r2SCAN ΔSCF run on a-InGaZnO4 (cooling rate 3 K/ps), Ga atom (with a share of the trapped electrons; neighbours O at 1.86, 1.98 and 2.09 Å; nearest metal Zn at 2.53 Å; 1.61 Å from the defect) at an O vacancy (charge 0; the missing O was bonded to 2 Ga and 1 Zn; nearest metals Zn at 1.4 Å, Ga at 1.6 Å, Ga at 2.6 Å, Ga at 3.2 Å and Zn at 3.5 Å) (remark: not checked against measurements; a learned potential made the glass) finished: core-level Ga 2p binding-energy shift (relative to its element's mean in the defect-free film) = -0.46 eV
HSE06 ΔSCF on r2SCAN geometries run on amorphous Ga2O3, Ga atom (neighbours O at 1.86, 1.88, 2.05 and 2.15 Å; H at 1.64 Å; nearest metal Ga at 3.07 Å; 1.64 Å from the defect) at an O vacancy holding one H (charge +1; as H on metal; the missing O was bonded to 3 Ga; nearest metals Ga at 1.8 Å, Ga at 1.8 Å, Ga at 2.6 Å, Ga at 3.1 Å and Ga at 3.4 Å) (remark: not checked against measurements; a learned potential made the glass; without the cell's charged background, about 0.2 eV higher per unit of positive charge) finished: core-level Ga 2p binding-energy shift (relative to its element's mean in the defect-free film) = 0.63 eV